[PBEsol barriers and modes in the five-frequency model] Sb impurity in Cu at 380 °C and −1.5 GPa (remark: positive pressure is hydrostatic tension): log₁₀ D_solute (cm²/s) = -15.86
[PBEsol barriers and modes in the five-frequency model] Sb impurity in Ag at 370 °C and −1.5 GPa (remark: positive pressure is hydrostatic tension): log₁₀ D_solute (cm²/s) = -15.18